With r²SCAN, we obtain for the 193Ir Mössbauer spectrum of In$_6$IrO$_{12}$ (R-3, No. 148) a quadrupole splitting ΔE$_Q$ of Ir of 0.84 mm/s, a principal component of the electric field gradient at the iridium site of 5.45 ×10²¹ V/m² and an iridium electric field gradient (EFG) asymmetry parameter of 0.03. Calculations on V4MoMn5 (P4/mmm) with r²SCAN (remark: may be wrong, to judge by measurements) yield a quadratic spin-wave dispersion coefficient of 6480 meV Å² and an exchange stiffness parameter of 50 pJ/m. Calculations on Sr$_8$Pd$_2$Au (C2/m, No. 12) with r²SCAN yield a principal component of the electric field gradient at the gold site of -8.51 ×10²¹ V/m² and a gold electric field gradient (EFG) asymmetry parameter of 0.67. Calculations on germanium triphosphide (GeP$_3$) (R-3m, No. 166) with r²SCAN yield a hull distance of 50 meV/atom. Calculations on the 197Au Mössbauer spectrum of Rb$_3$AuPb$_4$ (Pmmn, No. 59) with r²SCAN yield a quadrupole splitting ΔE$_Q$ of Au of -4.05 mm/s, a principal component of the electric field gradient at the gold site of -38.1 ×10²¹ V/m² and a gold electric field gradient (EFG) asymmetry parameter of 0.12. Calculations on a native Sr interstitial in strontium metasilicate (SrSiO$_3$) (P-1, No. 2) (in the growth that favours it most) with r²SCAN with HSE06 band edges (remark: further charges may be stable) yield a charge-state +1 formation energy (E$_F$ at the VB maximum) of 0.06 eV. With r²SCAN, we obtain for Pd$_9$PtAu$_2$ (P4/mmm, No. 123) a quadratic spin-wave dispersion coefficient of 463 meV Å² and an exchange stiffness parameter of 3.0 pJ/m. With r²SCAN, we obtain for YAu4Bi (F-43m) a principal component of the electric field gradient at the gold site of -22.8 ×10²¹ V/m², a gold electric field gradient (EFG) asymmetry parameter of 0.00, a magnitude of the Au quadrupole coupling constant of 301 MHz and a highest Au NQR frequency of 151 MHz. With r²SCAN, we obtain for Hg4CdF10 (I4/m) a principal component of the electric field gradient at the mercury site of 0.78 ×10²¹ V/m², a mercury electric field gradient (EFG) asymmetry parameter of 0.91, a magnitude of the Hg quadrupole coupling constant of 7.27 MHz and a highest Hg NQR frequency of 4.11 MHz. With r²SCAN, we obtain for the 197Au Mössbauer spectrum of Sr3Au2Sn3 (Cmcm) a quadrupole splitting ΔE$_Q$ of Au of 2.02 mm/s, a principal component of the electric field gradient at the gold site of 18.8 ×10²¹ V/m² and a gold electric field gradient (EFG) asymmetry parameter of 0.26. Calculations on La-326 (La$_3$Ni$_2$O$_6$) (I4/mmm, No. 139) with r²SCAN+U yield a first-order pressure coefficient of the electronic gap of -11.1 meV/GPa, a calculated hydrostatic deformation potential of the gap (dE_g/dlnV) of 1.54 eV, a calculated hydrostatic deformation potential of the lowest direct gap (dE/d ln V) of 1.43 eV, a fractional change in magnetic moment per fractional change in volume of 0.19 and a B of 138 GPa. With r²SCAN, we obtain for ZnCo$_2$Se$_4$ (Fd-3m, No. 227) a polaron mass for holes of 2.8 m_e.